Calculated properties

Task: estimate the r²SCAN result for an In atom (with a share of the trapped electrons; neighbours O at 2.09, 2.17, 2.23 and 2.46 Å; nearest metal In at 2.96 Å; 2.99 Å from the defect) at interstitial H (charge -1; as a hydroxyl; nearest metals Ga at 2.5 Å, In at 2.6 Å, Zn at 2.8 Å, In at 3.0 Å and In at 3.1 Å) in low-density a-InGaZnO4 model with ρ = 5.24 g·cm⁻³ (remark: a learned potential made the glass; metals trap two of the electrons, and in HSE06 such forms are almost never as stable as charge +1).
Answer: gain of s electrons in the atom's sphere (relative to the same atom without the defect) 0.07

Task: estimate the r²SCAN result for wurtzite Zn0.67Mg0.33O with Sr on 4.17% of the cation sites (stress-free, one quasi-random Zn30Mg16Sr2O48 cell) (remark: not checked against measurements).
Answer: lattice constant a 3.280 Å and lattice constant c 5.195 Å

Q: What does LAK with a full core hole on r²SCAN geometries give for an O atom (neighbours In at 2.12 Å (which has 5 O), In at 2.13 Å (5 O), In at 2.21 Å (5 O), In at 2.44 Å (6 O); 1.59 Å from the defect) at an O vacancy (charge +2; the missing O was bonded to 3 In; nearest metals In at 2.3 Å, In at 2.4 Å, In at 2.5 Å, In at 2.8 Å and Ga at 3.7 Å) in amorphous indium-gallium oxide (3:1 In:Ga) (1 eV broadening, energy scale calibrated to ZnO's measured peak) (remark: such values missed their lab check; a learned potential made the glass)?
A: The onset of the O K-edge absorption (where the cross-section reaches 0.25 Mb) is 531.50 eV, the centroid of the O K-edge absorption (over 528 to 548 eV) is 538.32 eV, the peak energy of the O K-edge absorption (1st of 5 peaks) is 533.3 eV, the peak energy of the O K-edge absorption (2nd of 5 peaks) is 539.5 eV, the peak energy of the O K-edge absorption (3rd of 5 peaks) is 542.4 eV and the peak energy of the O K-edge absorption (4th of 5 peaks) is 544.4 eV.

Task: estimate the r²SCAN on r²SCAN+rVV10 geometries result for a C atom (in C13H17Hf; bonded to 3 H and C; one of 2 alike) of the adsorbed product of the step O-H* + Hf(MeCp)2Me(OMe) → O-Hf(MeCp)2Me* + MeOH on hydroxylated monoclinic HfO2(-111) surface (2.3 terminal OH/nm², 2.3 bridging OH/nm²) (coverage 0.76 per nm²) (remark: the product may have lower forms).
Answer: Bader charge of C (ground state) -0.05 e, Bader charge of C (with the core hole, counting its charge) -1.13 e, adsorbate's gain of Bader electrons with the core hole (which overstates the charge transfer) 0.11 and range of the initial-state C 1s shifts over the like atoms (highest less lowest) 0.33 eV

Q: What does r²SCAN-D4//PBE0-D3(BJ) give for the gas-phase reaction ZnH(vinyl) → Zn + C2H4 (remark: not checked against measurements)?
A: The reaction enthalpy at 298 K is -13.6 kJ/mol.

Q: What does B2GP-PLYP-D3(BJ)//ωB97X-D3(BJ) give for the gas-phase dissociative electron attachment e⁻ + In(OiPr)2 → In(OiPr) + OiPr⁻ (remark: not checked against measurements)?
A: The thermochemical threshold energy at 0 K is -0.53 eV.

Q: What does HSE06 on r²SCAN+rVV10 geometries give for a free-standing Hf0.5Zr0.5O2 slab (parent phase: polar orthorhombic Pca21, orientation: (001), cation layers: 6) (polar axis c, Hf and Zr in alternate planes, with 1 × (F⁻ added on the positive face and H⁺ added on the negative face) per 26 Å² cell) (remark: not checked against measurements; rough, as the bare film leaves this phase)?
A: The energy change from the bare film (per pair of charges put on the faces, taking up HF, negative if favorable) is -0.986 eV.

Q: What does r²SCAN molecular dynamics give for the recoil ejection of SiF from the surface of Si0.5Ge0.5(100)-(2×1), with one H on each dimer atom, then modified (H replaced by F: 1.6 per nm²) (kick along the outward normal to the group SiF as a whole, which has 3 Si-Ge bonds to the surface and whose Si lies 1.53 Å below the highest atom, 1.22 nm² cell at 0 K) (remark: not checked against measurements)?
A: The outward kinetic energy left to the SiF once it has escaped (estimated after a recoil of 7.469 eV) is 0.16 eV and the outward kinetic energy left to the SiF once it has escaped (estimated after a recoil of 8.512 eV) is 1.56 eV.